surface reaction CH3C(O)CHCHCHC_ads → CH3C(O)CHCCHC_ads + H_ads on single-crystal Ru(0001) | rev-vdW-DF2 (remark: this method missed its lab check) | E_a from the adsorbed reactant: 0.33 eV
the reaction Mo(cyclo[CCHCHCHCHCH])* → Mo* + cyclo[CCHCHCHCHCH]* on Mo(321) precovered with 7.2 C per nm², 1.11 nm² cell | optB88-vdW//rev-vdW-DF2 (remark: the same calculation in rev-vdW-DF2 missed its lab check on clean surfaces' barriers; the surface itself rearranges; the layer rearranges into a higher form than its reference, and a lower one may exist; the barrier may be far too high, as the path may not begin at the reactant's lowest pose) | E_a from the adsorbed reactant: 1.30 eV | reverse activation barrier from the separately adsorbed products: 1.47 eV
dissociation of adsorbed SiHCH₃ into SiCH₃* and H* on Si-terminated C54 TiSi₂(111) | RPBE//rev-vdW-DF2 | E_a from the adsorbed reactant: 0.54 eV
the reaction CpH* → (Cp)* + H* on Ir(111) | r²SCAN+rVV10//rev-vdW-DF2 (remark: the same calculation in rev-vdW-DF2 missed its lab check) | E_a from the adsorbed reactant: 0.52 eV | E_a,app (from the gas-phase reactant): -2.35 eV
HCl* → Cl* + H* on Cl-precovered Rh(111) (4.0 Cl atoms/nm²), 1.01 nm² cell | rev-vdW-DF2 (remark: this method missed its lab check on clean surfaces' barriers; an adsorbed state may be short-lived; the saddle is mainly another motion than the bond's breaking) | E_a from the adsorbed reactant: 0.02 eV
reaction cyclo[CH(SiH3)CHCHCHCH]* → cyclo[CH(SiH2)CHCHCHCH]* + H* on Si-terminated hexagonal MoSi2(10-11) | r²SCAN+rVV10//rev-vdW-DF2 (remark: the same calculation in rev-vdW-DF2 missed its lab check; the saddle is mainly another motion than the bond's breaking) | E_a from the adsorbed reactant: 0.56 eV | E_a,app (from the gas-phase reactant): -0.80 eV
CHCCH* fragmentation step giving CHC* + CH* on an Cu(111) slab | rev-vdW-DF2 (remark: this method missed its lab check) | E_a from the adsorbed reactant: 1.78 eV